{"formula": "triclinic BiO₁₁Sr₂V₃(101̄) surface", "sg": "P1̄, no. 2", "case": "terminated by O over O, O, SrO, SrVO, BiVO₂ and V", "xc": "r2SCAN", "shift of the outer O atoms toward the vacuum, relative to the slab midplane [Å]": 0.00}
{"formula": "orthorhombic CaCuSe₃Y(010) surface", "sg": "Cmcm, no. 63", "case": "terminated by Ca over 2 Se", "xc": "r2SCAN", "shift of the outer Ca atoms toward the vacuum, relative to the slab midplane [Å]": -0.71}
{"formula": "NiTiO3", "sg": "R3c", "case": "(11-20) surface, ending in O over O and O", "xc": "r2SCAN+U", "shift of the outer O atoms toward the vacuum, relative to the slab midplane [Å]": -0.08}
{"formula": "tetragonal O₄SiZn₂(101) surface", "sg": "I4̄2m, no. 121", "case": "terminated by O over Zn", "xc": "r2SCAN", "shift of the outer O atoms toward the vacuum, relative to the slab midplane [Å]": -0.04}
{"formula": "wolframite-type NiO₄W(110) surface", "case": "terminated by O over O", "xc": "r2SCAN+U", "shift of the outer O atoms toward the vacuum, relative to the slab midplane [Å]": 0.11}
{"formula": "Cu9O2(PO4)4(OH)2", "sg": "P-1", "case": "(010) surface, ending in O over CuO", "xc": "r2SCAN", "shift of the outer O atoms toward the vacuum, relative to the slab midplane [Å]": -0.19}
{"formula": "orthorhombic Cd₃S₂Te(010) surface", "sg": "Fdd2, no. 43", "case": "terminated by S over Cd₂Te", "xc": "r2SCAN+rVV10", "shift of the outer S atoms toward the vacuum, relative to the slab midplane [Å]": 0.06}
{"formula": "A15 SbTa₃(100) surface", "case": "terminated by a half-occupied layer of Ta over Ta₂Sb", "xc": "r2SCAN", "shift of the outer Ta atoms toward the vacuum, relative to the slab midplane [Å]": -0.18}
{"formula": "tetragonal AlCo₄Ga₃(001) surface", "sg": "P4/mmm, no. 123", "case": "terminated by a half-occupied layer of Ga over Co, Ga, Co and Al", "xc": "r2SCAN", "shift of the outer Ga atoms toward the vacuum, relative to the slab midplane [Å]": -0.16}
{"formula": "LTT La₂NiO₄(100) surface", "case": "terminated by a half-occupied layer of O over O", "xc": "r2SCAN+U", "shift of the outer O atoms toward the vacuum, relative to the slab midplane [Å]": -0.31}
{"formula": "hexagonal CN₂O₂Y₂(101̄0) surface", "sg": "P6₃/mmc, no. 194", "case": "terminated by a half-occupied layer of CN₂ over YO", "xc": "r2SCAN", "shift of the outer C atoms toward the vacuum, relative to the slab midplane [Å]": -0.14, "shift of the outer N atoms toward the vacuum, relative to the slab midplane [Å]": -0.17}
{"formula": "tetragonal Ge₂Pd₂Y(103) surface", "sg": "I4/mmm, no. 139", "case": "terminated by Pd over Ge", "xc": "r2SCAN", "shift of the outer Pd atoms toward the vacuum, relative to the slab midplane [Å]": -0.41}